With GGA-PBEsol, we obtain for Cu₂MgCa₂ (Immm, No. 71) a room-temperature resistivity of 11.4 uOhm cm.